PBEsol run on TaNi6Cd (P4/mmm, No. 123) finished: wavenumber of the lowest-lying optical phonon at the Brillouin zone centre (negative if imaginary) = 112.1 cm-1, phonon resistivity ρ_ph perpendicular to c at T = 300 K = 14.11 μΩ·cm, phonon-induced electrical resistivity in the c direction at 300 K = 33.26 μΩ·cm, electron-phonon interaction constant lambda = 0.122, mean free path of electrons at 300 K = 11.80 nm
LDA run on Cu2HgSnS4 (I-42m, No. 121), +1.5% biaxial strain in the (001) plane finished: wavenumber of the lowest-lying optical phonon at the Brillouin zone centre (negative if imaginary) = 44.10 cm-1
r²SCAN run on MoPdGeSi (Pmn21, No. 31) finished: wavenumber of the lowest-lying optical phonon at the Brillouin zone centre (negative if imaginary) = 106.8 cm-1
PET-OMat-S (machine-learned potential) run on YScPd2 (Fm-3m, No. 225) finished: wavenumber of the lowest-lying optical phonon at the Brillouin zone centre (negative if imaginary) = 63.92 cm-1
r²SCAN run on NbRuIrCo (Pmmm, No. 47), at 3 GPa finished: wavenumber of the lowest-lying optical phonon at the Brillouin zone centre (negative if imaginary) = 146.3 cm-1
MACE-MPA-0 (machine-learned potential) run on YSc5AlN7 (R3m, No. 160), -2% uniaxial strain along [1-100] finished: wavenumber of the lowest-lying optical phonon at the Brillouin zone centre (negative if imaginary) = 85.23 cm-1
PBEsol run on LiNaNb2O6 (Pmm2) finished: wavenumber of the lowest-lying optical phonon at the Brillouin zone centre (negative if imaginary) = 78.27 cm-1, average ε_∞ = 5.011, orientationally averaged refractive index in the long-wavelength limit = 2.239
PET-OMAD-S+D3(BJ) (machine-learned potential) run on wurtz-stannite Ag2CdSiS4 finished: wavenumber of the lowest-lying optical phonon at the Brillouin zone centre (negative if imaginary) = 35.22 cm-1